{"compound": "CsCdI2Br", "space_group": "No. 5", "method": "DFT (LDA)", "volume per atom [Å^3/atom]": 35.7}
{"compound": "La2NiTiO6", "space_group": "No. 225", "method": "CHGNet 0.3.0 (machine-learned potential)", "remark": "not the ground state", "volume per atom [Å^3/atom]": 12.2}